DFT results

Within r²SCAN+rVV10, KZn(CO3)F (space group P-6c2, #188) is found to have a density of 3.42 g cm⁻³, a decomposition energy (negative if stable) of -24 meV/atom and a cohesive energy of the solid of 4.86 eV per atom.